Formula & Case & Functional & Energy of mixing from Pt3Se5S and Pt3TeSe5 as such sheets [meV/atom] \\
\hline
Pt$_6$TeSe$_{10}$S & freestanding sheet & PBEsol & -0.237 \\